DFT results

According to HISS, N on O's site in alpha-Al2O3 [R-3c] (net spin 1 μB at charge 0 and 0 μB at charge -1) has a mass-weighted lattice relaxation ΔQ between the 0 and -1 charge states of 1.50 amu^½ Å and a largest single-atom relaxation between charge states 0 and -1 of 0.13 angstrom. According to HSE06+D3(BJ), an O vacancy near the interface of amorphous SiO2 on monolayer MoS2 (6.1 Å into the amorphous SiO2 from interface 1, at a site bonded to 2 Si) (remark: one site in one model; a metastable level; this method missed its lab check) has a 1D configuration coordinate offset ΔQ, charge states +2/+1 of 5.7 amu^½ Å. At the DD-r2SCAN level, Ge on Si's site next to S on C's site in 4H-SiC [P63mc] (on the hexagonal site of C and the hexagonal site of Si, net spin 1 μB at charge +1 and 0 μB at charge 0) (remark: the pair isn't bound at some charges) shows a mass-weighted lattice relaxation ΔQ between the +1 and 0 charge states of 1.16 amu^½ Å and a largest single-atom relaxation between charge states +1 and 0 of 0.17 angstrom. At the DFT-r2SCAN level, the Li<sub>Zn</sub>–N<sub>O</sub> center in IGZO (InGaZnO<sub>4</sub>) [No. 10] (ordered cations, at the O site with nearest neighbours 2 Ga + 2 Zn (d<sub>avg</sub> = 2.03 Å), spin moment 1 μB in the -1 charge state and 0 μB in the -2 charge state) (remark: the pair isn't bound at some charges; one charge would lose its carrier to a band) shows a mass-weighted lattice relaxation ΔQ between the -1 and -2 charge states of 5.64 amu^½ Å and a largest single-atom relaxation between charge states -1 and -2 of 0.46 angstrom. According to DFT-r2SCAN, a vacancy of Hf next to interstitial H in monoclinic HfO2 [P21/c] (net spin 1 μB at charge -2 and 0 μB at charge -3) (remark: one charge is never the lowest (negative U)) has a mass-weighted lattice relaxation ΔQ between the -2 and -3 charge states of 3.53 amu^½ Å and a largest single-atom relaxation between charge states -2 and -3 of 0.59 angstrom. According to DD-r2SCAN, a C<sub>O</sub> center in magnesium oxide (MgO) (net magnetization 1 μB (q = +3), 2 μB (q = +2), metastable geometry for q = +2) (remark: it has rearranged away from the named sites; one charge is never the lowest (negative U)) has a mass-weighted lattice relaxation ΔQ between the +3 and +2 charge states of 3.04 amu^½ Å and a largest single-atom relaxation between charge states +3 and +2 of 0.43 angstrom. At the DD-r2SCAN level, the P<sub>Si</sub>–O<sub>i</sub> center in β-silicon nitride [No. 176] (net magnetization 0 μB (q = +1), 1 μB (q = 0), metastable geometry for q = +1) (remark: it has rearranged away from the named sites; the pair isn't bound at some charges) shows a mass-weighted lattice relaxation ΔQ between the +1 and 0 charge states of 3.98 amu^½ Å and a largest single-atom relaxation between charge states +1 and 0 of 0.74 angstrom. At the HISS level, the As<sub>Si</sub>–Sb<sub>Si</sub> center in silicon (Si) (net magnetization 0 μB (q = +2), 1 μB (q = +1)) (remark: the pair isn't bound at some charges) shows a mass-weighted lattice relaxation ΔQ between the +2 and +1 charge states of 1.43 amu^½ Å and a largest single-atom relaxation between charge states +2 and +1 of 0.09 angstrom.